First-principles data

PBEsol run on Ba3Sr2Ti5O15 (C2/m) finished: unit-cell parameter a = 16.702 Å, b = 5.572 Å, length of lattice vector c = 6.824 Å, ∠(a, c) = 105.80 °